## Cu4MnSe4 in I-42m, at 16 GPa
PBEsol+DMFT results
largest lasting magnetic moment of any d shell in the paramagnetic regime: 3.418 Bohr magnetons
max. d-shell μ_inst: 3.628 Bohr magnetons

## Ag2 Ti1 in P4/nmm
PBEsol+DMFT results
largest lasting magnetic moment of any d shell in the paramagnetic regime: 0.114 Bohr magnetons
max. d-shell μ_inst: 1.675 Bohr magnetons
quasiparticle mass renormalization: 1.137

## Ba1 Cu3 O5 Sr1 in Amm2
PBEsol+DMFT results
largest lasting magnetic moment of any d shell in the paramagnetic regime: 0.381 Bohr magnetons
max. d-shell μ_inst: 0.913 Bohr magnetons
quasiparticle mass renormalization: 3.197

## Al1 Nb1 Ti1 W1 in Cmm2
PBEsol+DMFT results
largest lasting magnetic moment of any d shell in the paramagnetic regime: 0.087 Bohr magnetons
max. d-shell μ_inst: 1.740 Bohr magnetons
quasiparticle mass renormalization: 1.081

## As1 Co1 S4 in C2/m
PBEsol+DMFT results
largest lasting magnetic moment of any d shell in the paramagnetic regime: 0.000 Bohr magnetons
max. d-shell μ_inst: 1.315 Bohr magnetons

## Ga3 Ni1 Sr1 in I4mm
PBEsol+DMFT results
largest lasting magnetic moment of any d shell in the paramagnetic regime: 0.057 Bohr magnetons
max. d-shell μ_inst: 0.965 Bohr magnetons
quasiparticle mass renormalization: 1.102

## Ti3Cu4 in I4/mmm, -1% uniaxial strain along [001]
PBEsol+DMFT results
largest lasting magnetic moment of any d shell in the paramagnetic regime: 0.365 Bohr magnetons
max. d-shell μ_inst: 1.695 Bohr magnetons
quasiparticle mass renormalization: 1.329

## Cr5 Te1 in Cmmm, P = 8 GPa
PBEsol+DMFT results
largest lasting magnetic moment of any d shell in the paramagnetic regime: 0.276 Bohr magnetons
max. d-shell μ_inst: 1.979 Bohr magnetons
quasiparticle mass renormalization: 1.327

## C4 Fe4 La1 Y3 in I4mm
PBEsol+DMFT results
largest lasting magnetic moment of any d shell in the paramagnetic regime: 0.250 Bohr magnetons
max. d-shell μ_inst: 1.714 Bohr magnetons
quasiparticle mass renormalization: 1.213

## Co2 Cu1 Pt3 in P4/mmm
PBEsol+DMFT results
largest lasting magnetic moment of any d shell in the paramagnetic regime: 1.462 Bohr magnetons
max. d-shell μ_inst: 1.855 Bohr magnetons
quasiparticle mass renormalization: 3.078

## K1 Rh1 S2 in P-3m1
PBEsol+DMFT results
largest lasting magnetic moment of any d shell in the paramagnetic regime: 0.000 Bohr magnetons
max. d-shell μ_inst: 1.160 Bohr magnetons

## Co2 In1 Y2 in Immm, keeping the Y2Ir2In lattice
PBEsol+DMFT results
largest lasting magnetic moment of any d shell in the paramagnetic regime: 0.417 Bohr magnetons
max. d-shell μ_inst: 1.509 Bohr magnetons
quasiparticle mass renormalization: 1.534